Computed values

Formula	Symmetry	Case	Theory	Remark	Surface energy [J/m2]
orthorhombic BaAuGe₂(1 0 0) slab	Cmcm, orthorhombic	d_slab = 11.8 Å	r2SCAN	-	0.79
La2LuScO6	P3m1	(11-20) surface, 5.6 Å film	SevenNet-l3i5+D3(BJ) (machine-learned potential)	-	1.25
tetragonal Ti₂NbCN₂(1 1 0) slab	I4mm, tetragonal	d_slab = 10.7 Å	r²SCAN+SOC	-	1.54
orthorhombic SnO₂(1 0 0) slab	Pnma, orthorhombic	d_slab = 9.2 Å	LDA	doubtful: it includes the strain energy of another functional's geometry	0.97
orthorhombic Zr₂ZnAl(0 1 0) slab	Amm2, orthorhombic	d_slab = 5.0 Å	HSE12s	doubtful: it includes the strain energy of another functional's geometry	1.83
rhombohedral PdCu₂Sn₄(101̄1) slab	R3̄m, rhombohedral	d_slab = 3.7 Å	LDA	-	0.94
tetragonal Mg₂NbPd₃(1 1 0) slab	P4/mmm, tetragonal	d_slab = 4.1 Å	PBEsol	-	1.68
monoclinic Rb₂In₂As₂O(0 1 0) slab	C2/m, monoclinic	d_slab = 6.4 Å	HSE06	-	0.49
hexagonal NiIn₆Bi₂(101̄0) slab	P6̄2m, hexagonal	d_slab = 6.9 Å	HISS	doubtful: it includes the strain energy of another functional's geometry	0.35
rhombohedral Sc₂Te₃(0001) slab	R3̄c, rhombohedral	d_slab = 9.9 Å	HSE06	doubtful: it includes the strain energy of another functional's geometry	0.01
PdAg3	P63/mmc	(10-11) surface, 10.1 Å film	r2SCAN	-	1.20
trigonal TiNiAl₂(112̄0) slab	P3m1, trigonal	d_slab = 8.4 Å	PET-OMat-S (machine-learned potential)	-	1.31
tetragonal Ta₇Mo(1 0 0) slab	I4/mmm, tetragonal	d_slab = 6.9 Å	r²SCAN+rVV10	-	2.94
Ti4C2SSe	P-6m2	(11-20) surface, 4.8 Å film	HSE06	doubtful: it includes the strain energy of another functional's geometry	2.16
Y4PdZn2Al	R-3m	(10-10) surface, 7.2 Å film	HSEsol	doubtful: it includes the strain energy of another functional's geometry	1.36
trigonal Na₂ThAs₂(101̄1) slab	P3̄m1, trigonal	d_slab = 6.9 Å	r²SCAN+SOC	doubtful: it includes the strain energy of another functional's geometry	1.20
tetragonal USi₂(1 0 0) slab	I4₁/amd, tetragonal	d_slab = 5.8 Å	optB86b-vdW	doubtful: it includes the strain energy of another functional's geometry	2.02
trigonal Ta₂Mo(101̄0) slab	P3̄m1, trigonal	d_slab = 11.9 Å	PBEsol	-	3.06
hexagonal Nb₂NiAl₃(101̄0) slab	P6₃/mmc, hexagonal	d_slab = 13.3 Å	PBEsol	-	2.31
orthorhombic SrPdNiGa₅(0 1 0) slab	Imm2, orthorhombic	d_slab = 7.1 Å	PET-OMat-S (machine-learned potential)	-	0.84
FeCoSi	Pnma	(010) surface, 7.4 Å film	HISS	doubtful: it includes the strain energy of another functional's geometry	0.71
Au6CuIn2	P42/mnm	(001) surface, 4.0 Å film	HISS	doubtful: it includes the strain energy of another functional's geometry	0.98
trigonal InAlAs₂(112̄0) slab	P3m1, trigonal	d_slab = 4.1 Å	HSE06	-	0.48
tetragonal TiZn(1 0 1) slab	P4/mmm, tetragonal	d_slab = 13.5 Å	HSE06	doubtful: it includes the strain energy of another functional's geometry	1.99